DFT results

We ran r2SCAN+U on rhombohedral CaPd3V4O12 (R-3) and found that its spectral reflectance R(λ) at 450 nm is 25 %, its spectral reflectance R(λ) at 550 nm is 26 %, its spectral reflectance R(λ) at 633 nm is 25 % and its spectral reflectance R(λ) at 650 nm is 26 %. We ran DFT (r2SCAN) on orthorhombic Cs7Au5H2 (Immm) and found that its spectral reflectance R(λ) at 450 nm is 12 %, its spectral reflectance R(λ) at 550 nm is 8 %, its spectral reflectance R(λ) at 633 nm is 7 % and its spectral reflectance R(λ) at 650 nm is 7 %. We ran DFT (r2SCAN) on trigonal Nb3V8Sn (P3m1) and found that its spectral reflectance R(λ) at 450 nm is 58 %, its spectral reflectance R(λ) at 550 nm is 59 %, its spectral reflectance R(λ) at 633 nm is 61 % and its spectral reflectance R(λ) at 650 nm is 61 %. When hexagonal Sc2AsTe (P63/mmc) is calculated with DFT (r2SCAN), the spectral reflectance R(λ) at 450 nm is 35 %, the spectral reflectance R(λ) at 550 nm is 34 %, the spectral reflectance R(λ) at 633 nm is 36 % and the spectral reflectance R(λ) at 650 nm is 37 %. When hexagonal LaPtSb (P63mc) is calculated with r2SCAN+rVV10, the spectral reflectance R(λ) at 450 nm is 42 %, the spectral reflectance R(λ) at 550 nm is 43 %, the spectral reflectance R(λ) at 633 nm is 50 % and the spectral reflectance R(λ) at 650 nm is 50 %. When monoclinic Pd3SnSb (Cm) is calculated with DFT (r2SCAN), the spectral reflectance R(λ) at 450 nm is 52 %, the spectral reflectance R(λ) at 550 nm is 54 %, the spectral reflectance R(λ) at 633 nm is 58 % and the spectral reflectance R(λ) at 650 nm is 59 %. We ran DFT (r2SCAN) on orthorhombic Sr2Pt (Pnnm) and found that its spectral reflectance R(λ) at 450 nm is 34 %, its spectral reflectance R(λ) at 550 nm is 51 %, its spectral reflectance R(λ) at 633 nm is 59 % and its spectral reflectance R(λ) at 650 nm is 60 %. When tetragonal PdAgAu2 (P4/mmm) is calculated with DFT (r2SCAN), the spectral reflectance R(λ) at 450 nm is 53 %, the spectral reflectance R(λ) at 550 nm is 58 %, the spectral reflectance R(λ) at 633 nm is 64 % and the spectral reflectance R(λ) at 650 nm is 65 %.